First-principles data

| formula | system | method | remark | 0 K dissociation energy [eV] |
|---|---|---|---|---|
| the gas-phase dissociation AlH2F⁻ → AlH2⁻ + F | - | ωB97M-V//ωB97X-D3(BJ) | not checked against measurements | 5.94 |
| gas-phase dissociation Hf(SiMe3)(OMe)3⁻ → Hf(OMe)3 + SiMe3⁻ | - | ωB97M-V//ωB97X-D3(BJ) | not checked against measurements; the ion is at best metastable; a dipole-bound anion wouldn't show in this basis | 1.57 |
| the gas-phase dissociation VCl3(NHMe)⁺ → VCl2(NHMe) + Cl⁺ | - | ωB97M-V//ωB97X-D3(BJ) | not checked against measurements; the double hybrid and the other functionals disagree; the ion is at best metastable | 7.46 |
| anion dissociation (TeF6⁻ → TeF5⁻ + F, gas phase) | - | ωB97M-V//ωB97X-D3(BJ) | not checked against measurements | 2.09 |
| loss of Cl⁻ from gaseous SiFCl2I⁻ to give SiFClI | - | ωB97M-V//ωB97X-D3(BJ) | not checked against measurements | 2.23 |
| anion dissociation (ReH2⁻ → ReH⁻ + H, gas phase) | - | ωB97M-V//ωB97X-D3(BJ) | not checked against measurements | 3.29 |
| gas-phase dissociation WOCl4(NCMe)⁻ (in loosely held pieces) → WOCl3(NCMe)⁻ + Cl | NCMe: acetonitrile | ωB97M-V//ωB97X-D3(BJ) | not checked against measurements; a ground state's spin is unsure | 4.16 |
| loss of Cl⁻ from gaseous HfCl4(PH3)⁻ to give HfCl3(PH3) | - | ωB97M-V//ωB97X-D3(BJ) | not checked against measurements | 2.58 |
| anion dissociation (SnI3⁻ → SnI2⁻ + I, gas phase) | - | ωB97M-V//ωB97X-D3(BJ) | not checked against measurements | 2.93 |
| gas-phase dissociation AlMe(NHMe)⁻ → AlMe + NHMe⁻ | - | ωB97M-V//ωB97X-D3(BJ) | not checked against measurements | 3.16 |
| the gas-phase dissociation WF5(NCO)⁻ → WF5⁻ + NCO | - | ωB97M-V//ωB97X-D3(BJ) | not checked against measurements; far from the other functionals | 4.65 |
| gas-phase dissociation SiMe2(NHMe)⁺ → SiMe2⁺ + NHMe | - | ωB97M-V//ωB97X-D3(BJ) | not checked against measurements | 5.38 |
| splitting of the free BaO⁺ molecular ion into a singly charged barium cation and a neutral oxygen atom | - | ωB97M-V//ωB97X-D3(BJ) | not checked against measurements | 4.27 |
| gas-phase dissociation SnMe(OMe)2⁻ → Sn(OMe)2 + CH3⁻ | - | ωB97M-V//ωB97X-D3(BJ) | not checked against measurements | 3.18 |
| the gas-phase dissociation SiF2ClBr⁻ → SiFClBr + F⁻ | - | ωB97M-V//ωB97X-D3(BJ) | not checked against measurements | 4.05 |
| the gas-phase dissociation Ru(CO)3(py)⁺ → Ru(CO)3 + pyridine⁺ | py: pyridine | ωB97M-V//ωB97X-D3(BJ) | not checked against measurements | 4.50 |
| gas-phase dissociation GaMe(NCO)⁺ → Ga(NCO)⁺ + CH3 | - | ωB97M-V//ωB97X-D3(BJ) | not checked against measurements | 3.85 |
| gas-phase dissociation CuCp(CNMe)⁻ → Cu(CNMe)⁻ (as loosely held pieces) + Cp | CNMe: methyl isocyanide | ωB97M-V//ωB97X-D3(BJ) | not checked against measurements; the ion is at best metastable; a dipole-bound anion wouldn't show in this basis | 2.78 |
| the gas-phase dissociation GeBr⁻ → Ge + Br⁻ | - | ωB97M-V//ωB97X-D3(BJ) | not checked against measurements; an atom's spin-orbit lowering may be too small | 1.51 |
| the gas-phase dissociation SeBr4⁺ (rearranged) → SeBr3⁺ + Br | - | ωB97M-V//ωB97X-D3(BJ) | not checked against measurements | 0.51 |
| O⁺ loss from the rearranged gas-phase MnOCl2⁺ ion to give MnCl2 | - | ωB97M-V//ωB97X-D3(BJ) | not checked against measurements; the double hybrid and the other functionals disagree | 5.69 |
| the gas-phase dissociation MoO2Cl(OMe)⁻ → MoOCl(OMe) + O⁻ | - | ωB97M-V//ωB97X-D3(BJ) | not checked against measurements; unsure, as CCSD(T) disagrees | 6.64 |
| fragmentation pathway [WOS]⁺ → WO + [S]⁺ (gas phase) | - | ωB97M-V//ωB97X-D3(BJ) | not checked against measurements; a ground state's spin is unsure | 6.62 |
| gas-phase dissociation GeMe3(acac)⁺ (in loosely held pieces) → GeMe2(acac)⁺ + CH3 | acac: acetylacetonato | ωB97M-V//ωB97X-D3(BJ) | not checked against measurements | 0.09 |
| gas-phase dissociation Ge(OH)(hfac)⁻ → Ge(OH) + hfac⁻ | hfac: hexafluoroacetylacetonato | ωB97M-V//ωB97X-D3(BJ) | not checked against measurements | 2.38 |
| loss of SH from gas-phase PH2(SH)⁺ to form PH2⁺ | - | ωB97M-V//ωB97X-D3(BJ) | not checked against measurements | 3.45 |
| gas-phase dissociation SiH2(NHMe2)⁺ → SiH2⁺ + HNMe2 | - | ωB97M-V//ωB97X-D3(BJ) | not checked against measurements | 3.63 |
| the gas-phase dissociation Ru(OAc)2⁺ → Ru(OAc)⁺ + OAc | - | ωB97M-V//ωB97X-D3(BJ) | not checked against measurements | 3.96 |
| gas-phase dissociation GaMe2(O2CH)⁻ (rearranged) → GaMe2 + O2CH⁻ | - | ωB97M-V//ωB97X-D3(BJ) | not checked against measurements | 1.63 |
| gas-phase dissociation TaF5(NHMe2)⁻ → TaF5⁻ + HNMe2 | - | ωB97M-V//ωB97X-D3(BJ) | not checked against measurements | 0.82 |
| the gas-phase dissociation MgMe(OH)⁺ → Mg(OH) + CH3⁺ | - | ωB97M-V//ωB97X-D3(BJ) | not checked against measurements | 3.54 |
| gas-phase dissociation GaMe(iPr)⁻ → GaMe + iPr⁻ | - | ωB97M-V//ωB97X-D3(BJ) | not checked against measurements | 2.32 |